## TaNbO₅ (Pmc2₁, no. 26)
r2SCAN results
lattice constant a: 3.557 Å
lattice constant b: 12.12 Å
lattice constant c: 5.603 Å
density: 4.867 g/cm³
mean distance to the nearest neighbour: 1.855 Å

## PdSnSe₄ (C2/m, no. 12), input structure in space group P1̄
SCAN+rVV10 results
formation energy: -0.35 eV/atom

## Hf₂TaRu (P4/mmm, no. 123)
TM results
formation energy: -0.33 eV/atom

## orthorhombic BaSi₂, +2.4% isotropic strain within the (100) plane
GW (G0W0 from r2SCAN) results
calculated band gap: 1.45 eV
measured: unstrained BaSi2 (orthorhombic BaSi2 type, Pnma): band gap = 1.3 eV (300 K, indirect)

## Cd2BiPO6 (Cmc21)
PBEsol results
electron effective mass: 1.00 m_e

## C₄H₉PO₄Se (Pc, no. 7)
r2SCAN+D3(BJ)-ATM results
hole mass (harmonic mean over directions): 1.504 m_e

## RbRuF₆ (R3̄m, no. 166)
HSE06 results
magnetic moment: 0.38 μB/atom

## VTiSe3Te (Cm)
r2SCAN+D3(BJ) results
volume: 22.6 Å³/atom

## Sc₇BiO₄Se₈ (I4mm, no. 107)
r2SCAN results
volume: 19.8 Å³/atom

## Hf6CO2 (P-31m)
LDA results
formation energy: -1.58 eV/atom

## Cd₂Mg₄S₅Se (P3m1, no. 156)
PBEsol results
electron effective mass: 0.21 m_e

## NbWCu2Al4 (C2)
MACE-MPA-0 (machine-learned potential) results
formation energy: -0.14 eV/atom